DFT results

Task: estimate the r2SCAN+rVV10 result for monoclinic Cu2GeS3(010)/rhombohedral NaLuS2(10-14).
Answer: work of separation per unit area 0.733 J m-2, closest atomic contact across the interface 2.35 Å and potential step due to the interface dipole 1.62 eV

Q: What does r2SCAN+rVV10 give for Fm-3m BaF2(110) on C2/m SrBi2O4(100)?
A: The work of separation per unit area is 0.430 J m-2, the closest atomic contact across the interface is 2.96 Å and the potential step due to the interface dipole is -0.336 eV.